Formula & Case & Theory & Remark & ΔE$_r$ for forming the adsorbed products from the non-interacting reactants [eV] & ΔE$_{rxn}$ (separated reactants → separated products) [eV] & Energy required to desorb the gaseous product [eV] \\
\hline
amorphous HfO$_2$ with 6.7×10¹⁴ OH/cm² & reaction O-H* + GeCl4 → O-GeCl3* + HCl, A = 1.19 nm² per cell & HSE06-D3(BJ)//r2SCAN+rVV10 & not checked against measurements; one patch of a glass that a learned potential made & -0.99 & -0.61 & 0.39 \\